Computed values

rhombohedral Ba4PbBi2SnO12 in R-3, no. 148 by r2SCAN, from the Fermi surface → average plasma frequency ω_p 2.85 eV
La2BiO2 in I4/mmm by r2SCAN, from the Fermi surface → average plasma frequency ω_p 4.14 eV